First-principles data

At the DFT-r2SCAN level, Sc2MgTiB4N2 [R3m] shows a volumetric mass density of 3.87 g/cm3, a ΔE vs. competing phases of 81 meV per atom, a cohesion energy of 6.08 eV/atom and a Fermi-level density of states of 0.16 per eV per atom. According to DFT-r2SCAN, KHg2 [Imma] has a 300 K resistivity of 8-nm-wide square nanowires calculated with the r²SCAN functional of 66.4 μΩ·cm. According to DFT-r2SCAN, MgGa3GeN5 [C2221] has a compression modulus of 184 GPa. According to DD-r2SCANH, Na2S3 [Cm] has a computed bandgap energy of 3.4 eV.